Formula	Symmetry	Functional	Result
Cs-Ca-Bi compound CsCaBi	P6_3/mmc	r2SCAN+rVV10	volume 46 Å³ per atom
europium yttrium silver selenide (Eu2YAgSe4)	Cmmm	r2SCAN	density 6.35 g/cm³; energy above competing phases 44 meV/atom; cohesive energy 4.52 eV/atom; states at Fermi level 0.10 per eV per atom